Calculated properties

formula & space group & case & functional & mean nearest-neighbour (NN) spacing [Å] & film thickness t from the outermost nuclear positions [Å] & separation of the closest pair of atoms [Å] \\
\hline
La$_{2}$Sc$_{3}$ & R$\bar{3}$m & (11$\bar{2}$0) facet, 3.4 Å thick & DFT-r2SCAN & 3.249 & 2.330 & 3.072 \\
ordered LaSe$_{0.8}$S$_{0.2}$ & I4/mmm & (100) facet, 8.5 Å thick & DFT-r2SCAN & 2.962 & 6.697 & 2.836 \\
Cu$_{3}$Zr$_{4}$ & I4/mmm & (100) facet, 8.0 Å thick & DFT-r2SCAN & 2.697 & 6.373 & 2.475 \\
Mg2Y3Sc & P4/mmm & (101) surface, 13.9 Å film & DFT-r2SCAN & 3.279 & 12.63 & 3.193 \\
InPd$_{2}$U$_{2}$ & P4/mbm & (100) facet, 3.7 Å thick & DFT-PBEsol & 2.726 & 2.551 & 2.622 \\
GePt$_{4}$Y & Pmma & (001) facet, 13.7 Å thick & DFT-r2SCAN & 2.588 & 11.66 & 2.448 \\
GeHfNi & Pnma & (010) facet, 3.8 Å thick & DFT-r2SCAN & 2.474 & 2.519 & 2.463 \\
Fe$_{3}$Ta$_{2}$Zr & P4/mmm & (110) facet, 8.6 Å thick & DFT-r2SCAN & 2.580 & 6.934 & 2.523 \\